DFT results

HSE12s predicts that a (100) slab of RuIr₂Cu₂Al₄ (I-4m2) (film 8.1 angstroms in thickness) (remark: doubtful: it includes the strain energy of another functional's geometry) has a surface energy γ of -0.19 J m⁻². r²SCAN+rVV10 predicts that a (001) slab of V₁₁Co (Immm) (film 6.1 angstroms in thickness) has a surface energy γ of 3.27 J m⁻². DFT (LDA) gives a (110) slab of Zr₂PdAl (P4/mmm) (film 10.6 angstroms in thickness) (remark: doubtful: it includes the strain energy of another functional's geometry) a surface energy γ of 1.94 J m⁻². MS2 predicts that the (11-20) surface of CsYbS2 (R-3m) (5.9 Å film) (remark: doubtful: it includes the strain energy of another functional's geometry) has a surface energy γ of 0.63 J m⁻². hybrid DFT (HSE06) predicts that a (001) slab of NaCdAs (Pnma) (film 4.0 angstroms in thickness) (remark: doubtful: it includes the strain energy of another functional's geometry) has a surface energy γ of 0.40 J m⁻². PET-OMAD-S (machine-learned potential) gives a (110) slab of CaF2-type iron disilicide (film 9.4 angstroms in thickness) a surface energy γ of 1.80 J m⁻². HISS gives a (110) slab of Mn₂Zn₅ (C2/c) (film 8.6 angstroms in thickness) (remark: not the ground state; doubtful: it includes the strain energy of another functional's geometry) a surface energy γ of 1.15 J m⁻². MS0 predicts that a (110) slab of W₂PtPd₃ (Pmm2) (film 9.0 angstroms in thickness) (remark: doubtful: it includes the strain energy of another functional's geometry) has a surface energy γ of 2.26 J m⁻². HISS gives a (110) slab of Al₂PAs (I-42d) (film 5.9 angstroms in thickness) (remark: doubtful: it includes the strain energy of another functional's geometry) a surface energy γ of 1.05 J m⁻². PET-OMat-S (machine-learned potential) gives a (100) slab of Pb₄SnSe₂Te₃ (Imm2) (film 8.9 angstroms in thickness) a surface energy γ of 0.19 J m⁻². DFT (PBEsol) gives a (110) slab of TiW₂CrN₂ (P4mm) (film 8.4 angstroms in thickness) a surface energy γ of 2.27 J m⁻². SevenNet-0 (machine-learned potential) predicts that the (10-11) surface of U2PN2 (P-3m1) (5.8 Å film) has a surface energy γ of 1.72 J m⁻². PET-OMat-S (machine-learned potential) predicts that a (100) slab of Rh₈Pd (I4/mmm) (film 8.0 angstroms in thickness) has a surface energy γ of 2.34 J m⁻². DFT (r2SCAN) gives a (100) slab of AuCu₃ (I4/mmm) (film 3.7 angstroms in thickness) a surface energy γ of 1.53 J m⁻². DFT (r2SCAN) predicts that a (110) slab of Nb₂WMo (P4/mmm) (film 4.5 angstroms in thickness) has a surface energy γ of 2.86 J m⁻². r²SCAN+rVV10 gives a (110) slab of MgScHfFe (P4mm) (film 4.3 angstroms in thickness) a surface energy γ of 1.55 J m⁻². WC gives a (001) slab of Au₈AgIn₂ (Immm) (film 11.8 angstroms in thickness) (remark: doubtful: it includes the strain energy of another functional's geometry) a surface energy γ of 1.27 J m⁻². r²SCAN+SOC predicts that a (010) slab of IrGaGe₂ (Cmcm) (film 12.8 angstroms in thickness) has a surface energy γ of 0.90 J m⁻². PET-MAD-S 1.6 (machine-learned potential) predicts that a (100) slab of TiIr₂Ga (I4/mmm) (film 6.1 angstroms in thickness) has a surface energy γ of 2.41 J m⁻². WC gives the (100) surface of Co2PtNi4 (Imm2) (3.8 Å film) (remark: doubtful: it includes the strain energy of another functional's geometry) a surface energy γ of 2.86 J m⁻². DFT (PBEsol) gives the (11-20) surface of HfZrSbAs (P-6m2) (3.9 Å film) a surface energy γ of 1.20 J m⁻². DFT (PBEsol) predicts that the (110) surface of Cu3AsSe4 (Pmn21) (10.1 Å film) has a surface energy γ of 0.34 J m⁻². hybrid DFT (HSE06) gives a (100) slab of TaCoNi₂ (I-4m2) (film 5.4 angstroms in thickness) (remark: doubtful: it includes the strain energy of another functional's geometry) a surface energy γ of 3.08 J m⁻². DFT (r2SCAN) predicts that the (001) surface of BaNiGa2 (Cmcm) (10.6 Å film) has a surface energy γ of 0.88 J m⁻². DFT (r2SCAN) gives the (110) surface of Au5Ag4Ge (P4/mmm) (8.2 Å film) a surface energy γ of 0.96 J m⁻². PBEsol+SOC gives a (100) slab of CeCuOTe (P4/nmm) (film 12.1 angstroms in thickness) (remark: doubtful) a surface energy γ of 0.72 J m⁻². r²SCAN+D3(BJ) predicts that the (010) surface of alpha-HGaO2 (Pnma) (4.5 Å film) (remark: doubtful: it includes the strain energy of another functional's geometry) has a surface energy γ of 1.48 J m⁻². DFT (PBEsol) gives a (110) slab of Tl₂ReCl₂Br₄ (C2/m) (film 23.0 angstroms in thickness) (remark: not the ground state) a surface energy γ of 0.04 J m⁻². DFT (r2SCAN) gives a (100) slab of BaCa₂Au₂ (I4/mmm) (film 9.6 angstroms in thickness) a surface energy γ of 0.51 J m⁻². DFT (PBEsol) predicts that a (110) slab of Ru₃B (Cmcm) (film 5.3 angstroms in thickness) has a surface energy γ of 3.73 J m⁻². r²SCAN+D3(BJ)-ATM gives a (11-20) slab of CaIn₂Ge₂ (P-3m1) (film 8.9 angstroms in thickness) (remark: doubtful: it includes the strain energy of another functional's geometry) a surface energy γ of 0.82 J m⁻². mBEEF gives a (110) slab of Zn₃Al (P4/mmm) (film 7.8 angstroms in thickness) (remark: doubtful: it includes the strain energy of another functional's geometry) a surface energy γ of 1.02 J m⁻².